* Li2ReAl intermetallic (P4/nmm): r²SCAN average volume per atom 16.4 Å³ per atom
* Ba2 Ca1 O6 Te1 (Fm-3m): r2SCANh calculated lowest direct bandgap 5.22 eV, calculated band gap in the presence of spin-orbit coupling 5.22 eV, D_calc 6.06 g cm⁻³, signed distance to the hull of all other phases (positive above) -95 meV/atom [experimental value: density = 6.04 g/cm³ (perovskite-type, X-ray density)]
* GdMn2PN (Cmcm): r²SCAN magnetization M 0.00 μ_B/atom
* Li2 Mg1 O4 Si1 (I-42m): r²SCAN (remark: without LO-TO splitting) highest Γ-point phonon frequency 880 1/cm
* NaAlO2 (Pna21): r2SCANh average volume per atom 12.2 Å³ per atom
* LaYO3 (lanthanum yttrium oxide) (R-3): derived from the RPA on formation and cohesion (on PBEsol's orbitals) RPA formation energy per O atom -6.08 eV
* Ca3Cu intermetallic (Pnma): GGA-PBE average volume per atom 32.5 Å³ per atom
* Lu2SnC (P63/mmc): r²SCAN D_calc 9.73 g cm⁻³, signed distance to the hull of all other phases (positive above) -55 meV/atom, cohesion energy 5.60 eV atom⁻¹, DOS at the Fermi level 0.29 per eV per atom
* TlCdI3 (thallium cadmium iodide) (Pnma): r²SCAN shear modulus 8 GPa, elastic modulus 21 GPa
* CaCo2O4 (calcium cobalt oxide) (Pnma): r2SCAN+U average volume per atom 9.3 Å³ per atom
* Ta3Ni6C2 (tantalum nickel carbide) (I4/mmm): r²SCAN ΔHf -0.26 eV atom⁻¹
* K7 Mn7 O18 Sb3 (P-1): r2SCAN+U average volume per atom 13.7 Å³ per atom
* PbVTe3 (Cmcm): GGA-PBE magnetization M 0.00 μ_B/atom
* U2Ta intermetallic (P6/mmm): r²SCAN average volume per atom 19.1 Å³ per atom
* MnCoSi4 (manganese cobalt silicide) (P4/mmm): r²SCAN average volume per atom 12.6 Å³ per atom
* Hf3AlN (Cmcm): r2SCAN+rVV10 D_calc 11.61 g cm⁻³, signed distance to the hull of all other phases (positive above) -33 meV/atom, cohesion energy 6.80 eV atom⁻¹, DOS at the Fermi level 0.46 per eV per atom [experimental value: Hf3AlN (phase not stated): density = 11.2 g/cm³ (ceramic)]
* Ti2Be3P (P63/mmc), no spin: r²SCAN ΔHf -0.51 eV atom⁻¹
* RbMgSb (rubidium magnesium antimonide) (P-6m2): r2SCAN+rVV10 D_calc 3.42 g cm⁻³, signed distance to the hull of all other phases (positive above) 143 meV/atom, cohesion energy 2.41 eV atom⁻¹
* C1 Eu1 Si2 W2 (P4/mmm): r²SCAN average volume per atom 16.0 Å³ per atom
* BaPdF4 (barium palladium fluoride) (I4/mcm): HSE calculated band gap 3.80 eV
* LaGdFe2O6 (lanthanum gadolinium iron oxide) (Pmc2_1): r2SCAN+U D_calc 7.03 g cm⁻³
* Br1 O3 Re1 (Cm), compare: mixture: GGA-PBE equilibrium volume V0 (GGA-PBE) 30.47 Å³ per atom, PBE formation energy -1.304 eV atom⁻¹
* CsLi2Mg2Sn2 (R-3m): r²SCAN highest magnetic moment on any atom 0.12 Bohr magnetons, saturation magnetization 0.04 T, magnitude of the spin polarisation of the Fermi-level density of states 59 %, min(E_non-FM) − EFM 22 meV per magnetic atom
* RbIr4Sb2 (rubidium iridium antimonide) (Cmmm): r2SCAN+rVV10 ΔHf -0.16 eV atom⁻¹
* Br1 Cl4 O1 P1 (Cm): optB86b-vdW D_calc 2.20 g cm⁻³, signed distance to the hull of all other phases (positive above) 55 meV/atom
* MoNiP (molybdenum nickel phosphide) (Pnma): GGA-PBE ΔHf -0.54 eV atom⁻¹
* beta-NiB4O7: r²SCAN D_calc 3.99 g cm⁻³, signed distance to the hull of all other phases (positive above) 8 meV/atom, cohesion energy 6.43 eV atom⁻¹
* V2Re3B3 (I4cm): r²SCAN ΔHf -0.46 eV atom⁻¹
* HeCs2SiF6 (P-3m1): r2SCAN0 magnetization M 0.00 μ_B/atom
* BeF2 (beryllium fluoride) (I-43m): r²SCAN D_calc 1.63 g cm⁻³, signed distance to the hull of all other phases (positive above) 15 meV/atom, cohesion energy 5.34 eV atom⁻¹ [experimental value: BeF2 (amorphous): density = 1.98 g/cm³; BeF2 (phase not stated): cohesive energy = 5.187 eV per atom]
* Cu2 H2 S4 Si1 (C2): HSEsol calculated band gap 3.08 eV
* Cu2HgS2 (copper mercury sulfide) (Amm2): r²SCAN magnetization M 0.00 μ_B/atom